Simulation summary

Crystal, System, Theory, Remark, Defect-induced initial-state O 1s CLS of a single atom at 0.8 Å from the centre of the defect [eV], Defect-induced initial-state Si 2p CLS of a single atom at 2.1 Å from the centre of the defect [eV], Defect-induced initial-state Hf 4f CLS of a single atom at 2.2 Å from the centre of the defect [eV], Defect-induced initial-state Zr 3d CLS of a single atom at 2.6 Å from the centre of the defect [eV], Defect-induced initial-state O 1s CLS of a single atom at 2.6 Å from the centre of the defect [eV], Defect-induced initial-state O 1s CLS of a single atom at 2.7 Å from the centre of the defect [eV]
Hf₀.₅Zr₀.₅O₂ on Si(001) with an interfacial SiO₂ layer, "O vacancy (charge 0; 0.8 Å into the amorphous SiO2 from the SiO2/Hf0.5Zr0.5O2 interface nearest the channel's lower face; nearest its centre are O at 0.8 Å, Si at 2.1 Å and Hf at 2.2 Å) in a stack", PBEsol on HSE06 geometries, atoms' shifts narrowly missed their lab check; one small model of the interface; atoms move off their sites, -0.96, -0.99, -0.37, -0.01, 0.21, 0.29